Ti6CN5 (P-1, No. 2), neutral Vac_{Ti} (next to 6 N), 24-atom supercell, elemental reference states by r²SCAN+D3(BJ)-ATM (remark: doubtful: it includes the strain energy of another functional's geometry) => energy of formation 3.92 eV
B6C3SeS2, Te_{S} in a sheet, 1 in every 6 substituted by HSE06 => calculated widest band gap in the vicinity of the Fermi level 1.593 eV, calculated energy gap between occupied and unoccupied states 1.593 eV
NbWGe2Si2 (C2/m) by rVV10 (remark: doubtful: it includes the strain energy of another functional's geometry) => formation energy from the elements -0.11 eV per atom
Ag3Sn, (100) surface slab, thickness ≈ 7 Å, Cu substituted for the outermost Ag by PBEsol => average distance from each atom to its closest neighbor 2.686 Å, thickness between the outermost atoms 4.852 Å, nearest-neighbour separation between a substitutional atom and the host film 2.653 Å
ScSbSTe2 (R3m), sheet, 1 layer by PBEsol (remark: doubtful: it includes the strain energy of another functional's geometry) => cleaving energy 0.33 J/m^2
CaSnO3 (R-3), (0001) surface, 5.1 Å film by rigid-ion Morse (force field) => surface formation energy 0.96 J/m^2
BaPd2As2 (P4/mmm), K substituting for Ba, 25% K by LDA => mean density of states in a window of roughly ±0.4 eV centred on E_F 0.569 states/eV per atom
IrSbTe (Pca21, No. 29), (100) surface plane, 16.0-Å-thick slab by PBEsol => valence band maximum below the vacuum level 4.85 eV
Si3CGe2 (Imm2, No. 44) by PET-MAD-S 1.6 (machine-learned potential) => formation energy from the elements 0.16 eV per atom
Cu3Au-type Ag3Au by EAM (force field) => V/N 16.8 A^3/atom
HfS2, neutral Vac_{Hf} in a sheet, periodic cell with 36 atoms by PBE (remark: doubtful: the moment doesn't fit the electron count, so bands are partly filled on this k-mesh) => total spin moment per cell 3 μ_B, largest on-site spin moment 0.495 μ_B
clausthalite (PbSe), neutral Vac_{Se}, Se-rich environment, 32 atoms per supercell by PBE (remark: doubtful) => energy of formation 2.31 eV